Calculated properties

Task: estimate the r2SCAN result for Sc2Sr3O6 in R-3c.
Answer: ρ 4.76 g/cc, decomposition energy (negative if stable) 25 meV atom⁻¹ and atomisation energy per atom 6.15 eV atom⁻¹

Q: What does r2SCAN+U give for SnTi3O8 in P2?
A: The ρ is 5.06 g/cc and the decomposition energy (negative if stable) is 20 meV atom⁻¹.

Task: estimate the r2SCAN+U result for V4RbO8 in C2/m.
Answer: ρ 4.68 g/cc and decomposition energy (negative if stable) 8 meV atom⁻¹

Task: estimate the r2SCAN result for CsCl-type SmCd in Pm-3m.
Answer: ρ 8.00 g/cc, decomposition energy (negative if stable) -36 meV atom⁻¹ and electronic density of states at the Fermi level N(E_F) 0.95 per eV per atom

Q: What does r2SCAN give for K2GeTeO6 in R3?
A: The ρ is 4.36 g/cc and the atomisation energy per atom is 4.14 eV atom⁻¹.

Task: estimate the r2SCAN result for MgCd2Se3 in Imm2.
Answer: ρ 4.81 g/cc, decomposition energy (negative if stable) 3 meV atom⁻¹ and atomisation energy per atom 2.90 eV atom⁻¹

Q: What does r2SCAN give for NaRhPb2 in Cmcm?
A: The ρ is 9.45 g/cc, the decomposition energy (negative if stable) is 50 meV atom⁻¹, the atomisation energy per atom is 3.21 eV atom⁻¹ and the electronic density of states at the Fermi level N(E_F) is 0.51 per eV per atom.

Task: estimate the r2SCAN result for quaternary Heusler SnNiCoMn.
Answer: ρ 8.78 g/cc, decomposition energy (negative if stable) -15 meV atom⁻¹, atomisation energy per atom 4.16 eV atom⁻¹ and electronic density of states at the Fermi level N(E_F) 0.21 per eV per atom

Q: What does r2SCAN give for NaGdO2 in I41/amd?
A: The ρ is 6.24 g/cc, the decomposition energy (negative if stable) is -118 meV atom⁻¹ and the atomisation energy per atom is 5.65 eV atom⁻¹.

Task: estimate the r2SCAN result for Al4Co5Mn in R-3m.
Answer: ρ 6.66 g/cc, decomposition energy (negative if stable) 12 meV atom⁻¹, atomisation energy per atom 4.58 eV atom⁻¹ and electronic density of states at the Fermi level N(E_F) 0.46 per eV per atom

Task: estimate the r2SCAN+rVV10 result for YP5 in P21/m.
Answer: ρ 3.34 g/cc and atomisation energy per atom 4.34 eV atom⁻¹

Q: What does r2SCAN give for scheelite-type BiLiF4?
A: The ρ is 6.22 g/cc, the decomposition energy (negative if stable) is -1 meV atom⁻¹ and the atomisation energy per atom is 4.03 eV atom⁻¹.